Computed values

According to LAK, Cu2Mo3Se4 (space group #2) (r2SCAN-optimized geometry with lattice parameters a < b < c) has a ρ0λ from the directionally averaged conductivity in the constant-mean-free-path approximation of 82.3 ×10⁻¹⁶ Ω m².
At the r2SCAN with spin–orbit coupling level, HfPdGe (space group #11) (r²SCAN meta-GGA geometry, axes labelled c, a, b from longest to shortest) shows a ρ0λ from the directionally averaged conductivity in the constant-mean-free-path approximation of 53.2 ×10⁻¹⁶ Ω m².
At the r2SCAN with spin–orbit coupling level, ScAlGe (space group Cmcm) (r2SCAN structure, axes a < c < b) shows a ρ₀λ product along a (constant mean free path approximation) of 14.1 ×10⁻¹⁶ Ω m², a ρλ along the b axis at constant λ of 25.2 ×10⁻¹⁶ Ω m², a resistivity–mean free path product for transport along c, constant-λ approximation of 23.6 ×10⁻¹⁶ Ω m² and a ρ0λ from the directionally averaged conductivity in the constant-mean-free-path approximation of 19.6 ×10⁻¹⁶ Ω m².
According to LAK, L12 Pt3Ag (space group Pm-3m) (r2SCAN structure) has a product of bulk resistivity and electron mean free path, ρ₀λ, for constant mean free path of 7.12 ×10⁻¹⁶ Ω m².
At the r2SCAN with spin–orbit coupling level, L12 ScGa3 (space group #221) (remark: not checked against measurements) shows a product of bulk resistivity and electron mean free path, ρ₀λ, for constant mean free path of 9.25 ×10⁻¹⁶ Ω m².
According to GGA-PBEsol, NiHg4 (space group #229) (r2SCAN-relaxed structure) has a product of bulk resistivity and electron mean free path, ρ₀λ, for constant mean free path of 24.7 ×10⁻¹⁶ Ω m².
According to r2SCAN with spin–orbit coupling, LiAu3Sn4 (space group #186) (r2SCAN-relaxed structure) has a ρ₀λ product along a (constant mean free path approximation) of 16.6 ×10⁻¹⁶ Ω m², a resistivity–mean free path product for transport along c, constant-λ approximation of 41.2 ×10⁻¹⁶ Ω m² and a ρ0λ from the directionally averaged conductivity in the constant-mean-free-path approximation of 20.7 ×10⁻¹⁶ Ω m².
At the LAK level, LuPtIn (space group #189) (r2SCAN-relaxed structure) shows a ρ₀λ product along a (constant mean free path approximation) of 21.5 ×10⁻¹⁶ Ω m², a resistivity–mean free path product for transport along c, constant-λ approximation of 9.12 ×10⁻¹⁶ Ω m² and a ρ0λ from the directionally averaged conductivity in the constant-mean-free-path approximation of 14.8 ×10⁻¹⁶ Ω m².